{"formula": "vapor-phase SiHCl insertion into a bond of Al(CH₃)₂Cl producing Al(SiHClCH₃)(CH₃)Cl", "xc": "ωB97X-D3(BJ)", "q_Hirshfeld(Al) in the product [e]": 0.47, "q_Hirshfeld(Si) in the product [e]": 0.20}